Simulation summary

* α-cristobalite SiO2(101) with 2.4 OSiMe3 and 2.4 OH per nm², surface O atom (bonded to 2 Si, and to S of the adsorbate; 2.7 Å below the adsorbate-free surface's top heavy atom) beside adsorbed atomic S, coverage 0.61 per nm²: r²SCAN ΔSCF on r²SCAN+rVV10 geometries (remark: its lab check passed, but had no case like this; one of several forms of this termination; at best metastable, as a reacted form is lower) O 1s binding energy (referenced to the vacuum level of the adsorbate-free surface, calibrated to one measured line) 538.85 eV, O 1s core-level shift with respect to the substrate line 1.58 eV, initial-state contribution to the O 1s core-level shift relative to the substrate peak 2.33 eV, relaxation contribution to the O 1s chemical shift with respect to the substrate peak -0.75 eV
* hydroxylated α-Al2O3(0001), with 15.3 bridging OH per nm², surface O atom (bonded to H and 2 Al, and to Mg of the adsorbate; 0.1 Å above the adsorbate-free surface's top heavy atom) beside the adsorbed product of the step O-H* + O-Mg(C5H5)* → (O)2Mg* + CpH (earlier: MgCp2 binds at O-H and loses Cp as CpH), coverage 0.73 per nm²: r²SCAN ΔSCF on r²SCAN+rVV10 geometries (remark: its lab check passed, but had no case like this; the product may have lower forms) O 1s binding energy (referenced to the vacuum level of the adsorbate-free surface, calibrated to one measured line) 536.69 eV, O 1s core-level shift with respect to the substrate line 2.45 eV, initial-state contribution to the O 1s core-level shift relative to the substrate peak 1.52 eV, relaxation contribution to the O 1s chemical shift with respect to the substrate peak 0.93 eV
* clean hexagonal 4H-SiC(112̄0), O atom (bonded to H and C, and to Si of the surface) of intact adsorbed MeOH, coverage 0.93 × 10¹⁴ cm⁻²: HSE06 ΔSCF on r²SCAN+rVV10 geometries (remark: at best metastable, as a reacted form is lower) O 1s binding energy (referenced to the vacuum level of the adsorbate-free surface, calibrated to one measured line) 539.22 eV
* hydroxyl-covered anatase TiO₂(001) with a terminal OH density of 4.7 × 10¹⁴ cm⁻², O atom (in C6H18N3O3Ti; bonded to 2 O) of the adsorbed product of the step O-Ti(NMe2)3* + O3 → O-Ti(NMe2)2(NMeCH2-OOOH)* (earlier: Ti(NMe2)4 binds at O-H and loses NMe2 as HNMe2), coverage 0.78 × 10¹⁴ cm⁻²: PBEsol ΔSCF on r²SCAN+rVV10 geometries (remark: its lab check passed, but had no case like this; the real surface's full reconstruction is left out; the product may have lower forms; less sure, as electrons probably drifted into a level that the hole pulls down) O 1s binding energy (referenced to the vacuum level of the adsorbate-free surface, calibrated to one measured line) 540.18 eV, O 1s core-level shift with respect to the substrate line 4.49 eV
* aminated monoclinic HfO2(001), with 3.8 bridging NH2 and 3.8 bridging OH per nm², O atom (bonded to C) of intact adsorbed CO, coverage 0.95 per nm²: r²SCAN ΔSCF on r²SCAN+rVV10 geometries (remark: its lab check passed, but had no case like this; the surface is metastable, as it has a lower form; less sure, as electrons probably drifted into a level that the hole pulls down) O 1s binding energy (referenced to the vacuum level of the adsorbate-free surface, calibrated to one measured line) 539.73 eV, O 1s core-level shift with respect to the substrate line 5.02 eV, relaxation contribution to the O 1s chemical shift with respect to the substrate peak 1.09 eV
* hydroxyl-covered monoclinic ZrO₂(001) with a bridging OH density of 7.5 × 10¹⁴ cm⁻², surface O atom (bonded to H and 2 Zr, and to Hf of the adsorbate; 0.2 Å above the adsorbate-free surface's top heavy atom) beside the adsorbed product of the step O-Hf(C5H5)(NMe2)2* + H2O → O-Hf(C5H5)(NMe2)(OH)* + HNMe2 (earlier: HfCp(NMe2)3 binds at O-H and loses NMe2 as HNMe2), coverage 0.93 × 10¹⁴ cm⁻²: r²SCAN ΔSCF on r²SCAN+rVV10 geometries (remark: its lab check passed, but had no case like this; the product may have lower forms) O 1s binding energy (referenced to the vacuum level of the adsorbate-free surface, calibrated to one measured line) 537.26 eV, O 1s core-level shift with respect to the substrate line 2.23 eV, initial-state contribution to the O 1s core-level shift relative to the substrate peak 1.20 eV, relaxation contribution to the O 1s chemical shift with respect to the substrate peak 1.03 eV
* Ru(0001), with a quarter layer of O in hcp hollows (2×2), surface O atom (bonded to 2 Ru, and to C of the adsorbate; 0.4 Å above the adsorbate-free surface's top heavy atom) beside intact adsorbed CpH, coverage 0.99 per nm²: PBEsol ΔSCF on r²SCAN+rVV10 geometries (remark: its lab check passed, but had no case like this; a bond of the surface opens) O 1s core-level binding energy relative to E_F (calibrated against one experimental peak) 530.89 eV
* bare (101̄0) face of AlN, O atom (in C12H10Co2O6; bonded to C, and to Al of the surface; O-C 1.28 Å, O-surface Al 1.88 Å; one of 3 alike) of reacted dicobalt hexacarbonyl tert-butylacetylene (rearranged), coverage 0.59 × 10¹⁴ cm⁻²: HSE06 ΔSCF on r²SCAN+rVV10 geometries (remark: its lab check passed, but had no case like this; other products may be lower) O 1s binding energy (referenced to the vacuum level of the adsorbate-free surface, calibrated to one measured line) 537.01 eV
* Si(111), with one Cl on each top Si atom, O atom (in C4H10AlO; bonded to C and Al) of reacted AlMe2(OiPr) (split into C4H10AlClO (with Cl from the slab, with no bond to the surface) and CH3 (on Si)), coverage 0.87 per nm²: r²SCAN ΔSCF on r²SCAN+rVV10 geometries (remark: its lab check passed, but had no case like this; other products may be lower) O 1s binding energy (referenced to the vacuum level of the adsorbate-free surface, calibrated to one measured line) 536.33 eV
* hydroxylated β-Ga₂O₃(010) (5.8 terminal OH/nm², 5.8 bridging OH/nm²), surface O atom (bonded to 2 Ga, and to Zr of the adsorbate; 1.7 Å below the adsorbate-free surface's top heavy atom) beside the adsorbed product of the step O-H* + ZrCl4 → O-ZrCl3* + HCl, coverage 0.73 × 10¹⁴ cm⁻²: r²SCAN ΔSCF on r²SCAN+rVV10 geometries (remark: its lab check passed, but had no case like this; the product may have lower forms) O 1s binding energy (referenced to the vacuum level of the adsorbate-free surface, calibrated to one measured line) 535.82 eV, O 1s core-level shift with respect to the substrate line 0.08 eV, initial-state contribution to the O 1s core-level shift relative to the substrate peak 0.17 eV, relaxation contribution to the O 1s chemical shift with respect to the substrate peak -0.09 eV
* hydroxylated hexagonal La₂O₃(0001) surface at a coverage of 10.0 OH nm⁻², surface O atom (bonded to 2 La, and to Zr of the adsorbate; 0.1 Å below the adsorbate-free surface's top heavy atom; one of 2 alike) beside the adsorbed product of the step O-H* + O-Zr(NMe2)3* → (O)2Zr(NMe2)2* + HNMe2 (earlier: Zr(NMe2)4 binds at O-H and loses NMe2 as HNMe2), coverage 0.83 × 10¹⁴ cm⁻²: PBEsol ΔSCF on r²SCAN+rVV10 geometries (remark: its lab check passed, but had no case like this; one of several forms of this termination; the surface is metastable, as it has a lower form; the product may have lower forms; a little less sure, as it converged slowly) O 1s binding energy (referenced to the vacuum level of the adsorbate-free surface, calibrated to one measured line) 532.63 eV
* amorphous InGaZnO4 with 6.9 OH per nm², surface O atom (bonded to Ga and In, and to Ta of the adsorbate; 0.4 Å below the adsorbate-free surface's top heavy atom) beside the adsorbed product of the step O-H* + O-Ta(NtBu)(NEt2)2* → (O)2Ta(NtBu)(NEt2)* + HNEt2 (earlier: Ta(NtBu)(NEt2)3 binds at O-H and loses NEt2 as HNEt2), coverage 0.86 per nm²: PBEsol ΔSCF on r²SCAN+rVV10 geometries (remark: its lab check passed, but had no case like this; one small patch, and a learned potential made the glass; the surface is metastable, as it has a lower form; the product may have lower forms) O 1s binding energy (referenced to the vacuum level of the adsorbate-free surface, calibrated to one measured line) 535.18 eV, O 1s core-level shift with respect to the substrate line 0.54 eV
* W(110), with half a layer of O in threefold hollows (2×1), surface O atom (bonded to 2 W, and to Hf of the adsorbate; 0.5 Å above the adsorbate-free surface's top heavy atom) beside the adsorbed product of the step HfCl4 → HfCl3* + Cl*, coverage 0.88 per nm²: PBEsol ΔSCF on r²SCAN+rVV10 geometries (remark: its lab check passed, but had no case like this; the product may have lower forms) O 1s core-level binding energy relative to E_F (calibrated against one experimental peak) 530.95 eV
* (111)-oriented bixbyite Y₂O₃ with a bare surface, surface O atom (bonded to H and 3 Y; 0.2 Å above the adsorbate-free surface's top heavy atom) beside reacted HBr (split into Br (on Y) and H (on O)), coverage 0.52 × 10¹⁴ cm⁻²: HSE06 ΔSCF on r²SCAN+rVV10 geometries (remark: its lab check passed, but had no case like this; other products may be lower) O 1s binding energy (referenced to the vacuum level of the adsorbate-free surface, calibrated to one measured line) 536.39 eV, O 1s core-level shift with respect to the substrate line 2.64 eV